Simulation summary

BGd (R-3m, No. 166)
functional: r2SCAN+rVV10
sliding energy barrier: 1.03 meV Å⁻²
barrier height for layer gliding (at the higher-barrier gap where there are two): 1.03 meV Å⁻²

CoPt3Si8 (100) (Pm-3m, No. 221), spin polarization neglected
functional: DFT (LDA)
specific surface energy: 1.60 J m-2

In4P4SZn (R3m, No. 160)
functional: r2SCAN+rVV10
flatness of the minimum-surface-energy crystal shape: 1
weighted surface energy γ̄ (Wulff shape): 0.79 J m-2

CaCl3Tl (Cmcm, No. 63)
functional: DFT-r2SCAN
ρ_calc: 4.10 g/cc
ΔE vs. competing phases: -14 meV/atom
atomisation energy per atom: 3.74 eV per atom
measured: CaCl3Tl (phase not stated): density = 3.77 g/cm³

kesterite-type Ag2GeS4Zn
functional: DFT-r2SCAN
ρ_calc: 4.66 g/cc
ΔE vs. competing phases: -14 meV/atom
atomisation energy per atom: 3.35 eV per atom
measured: Ag2GeS4Zn (tetragonal): density = 4.6799 g/cm³ (calculated from X-ray cell)

Bi16Mg7O48Pb (Fmmm, No. 69)
functional: r2SCANh
ρ_calc: 8.07 g/cc
ΔE vs. competing phases: 30 meV/atom

ordered Cd0.2Zn0.8S (312) (I-4, No. 82)
functional: r2SCAN+rVV10
ionisation potential from a semi-local functional: 6.32 eV
EA (semi-local DFT): 3.90 eV

Hf3Si (Cmcm, No. 63), spin polarization neglected
functional: DFT-r2SCAN
volume: 19.9 Å³ per atom

CsCl-type CoHf
functional: DFT-r2SCAN
ρ_calc: 12.45 g/cc
ΔE vs. competing phases: -176 meV/atom
atomisation energy per atom: 5.99 eV per atom
density of states at the Fermi energy: 0.38 per eV per atom

CdCl3Rb (101) (Pnma, No. 62)
functional: r2SCAN+rVV10
specific surface energy: 0.30 J m-2

MnNb2 (I4/mmm, No. 139)
functional: DFT-r2SCAN
average vacancy-set energy: 1.92 eV

Fe2GeNTb (102) (Cmcm, No. 63)
functional: DFT-r2SCAN
specific surface energy: 1.41 J m-2

ordered Ba0.2Sr0.8O (C2/m, No. 12)
functional: DFT-HSE06
calculated VBM–CBM gap: 4.39 eV

Hf3C2As (P63/mmc)
functional: DFT-r2SCAN
ρ_calc: 11.99 g/cc
ΔE vs. competing phases: -2 meV/atom
atomisation energy per atom: 7.36 eV per atom
density of states at the Fermi energy: 0.29 per eV per atom

OsTa2V3 (R-3m, No. 166)
functional: DFT-r2SCAN
K_0: 248 GPa

GaZn3Zr2 (R-3m, No. 166)
functional: DFT-r2SCAN
volume: 16.6 Å³ per atom